First-principles data

Crystal  Symmetry  Theory  Result
cubic Cs2TiF6  Fm-3m, cubic  DD-r2SCANH with spin-orbit coupling  computed band gap 11.32 eV
ScCo3B2  P6/mmm  r2SCAN  density 6.67 g/cm³; energy above competing phases 7 meV/atom; cohesive energy 5.56 eV/atom; states at Fermi level 0.33 per eV per atom